Ti6O [Cmmm]
functional: r2SCAN
mean Bader charge on titanium atoms: 0.25 e

Ba3NiO4 [R-3]
functional: r2SCAN+U
mean Bader charge on barium atoms: 1.52 e
mean Bader charge on nickel atoms: 0.95 e
mean Bader charge on oxygen atoms: -1.37 e